{"compound": "bixbyite Y2O3", "system": "S_i, most stable configuration on the diffusion path", "method": "DFT-PBEsol", "remark": "not checked against measurements", "relaxation volume (charge +2, Fermi level at the valence band top) [Å³]": 15.1, "relaxation volume (charge +2, Fermi level at the conduction band bottom) [Å³]": 23.3}
{"compound": "thermal ALD of CuAl2 on Al/Cu-terminated θ-CuAl2(101) from Cu(hfac)(vtms), then AlCl3, then H2", "system": "doses: 10 Pa for 2 s then 100 Pa for 10 s then 100 Pa for 10 s, with 5 s purges, hfac: hexafluoroacetylacetonate, vtms: vinyltrimethylsilane, SiC5H12", "method": "a mean-field microkinetic model on rev-vdW-DF2 (worse than guessing on published processes)", "remark": "this model missed its lab check; the precursor already loosens a ligand as it lands; the model has no sink for the precursor's carbon, so any that stays limits growth; saturation is unsure, as dense layers rebuild the surface; no growth of CuAl2; that may be false, as this functional puts deposition too far uphill", "net Al growth per cycle (400 °C) [atoms/nm²]": 0.00, "net Cu growth per cycle (400 °C) [atoms/nm²]": 0.00}
{"compound": "clean Ag(111)", "system": "band of the rock of CH3 bonded to Si (the highest in wavenumber of 3 such; 3 modes per cell) at the reacting site after the step SiMe3(NMe2) → SiMe3* + NMe2*, 1.2 nm² per periodic cell", "method": "DFT-PBEsol", "remark": "not checked against measurements; the product may have lower forms", "infrared intensity (per cell, field normal to the surface) [km/mol]": 60}
{"compound": "TiRu", "space_group": "Pm-3m", "system": "vacancy-assisted Y migration, starting from Y_Ru + V_Ru, lowest-energy pair with Y moved to the Ti site", "method": "PBEsol on r²SCAN geometries", "remark": "the same calculation in r2SCAN missed its lab check; a structure wasn't relaxed in its final electronic state; may not be converged with the cell's size; an upper bound", "activation energy of diffusion at a fixed vacancy concentration [eV]": 3.43}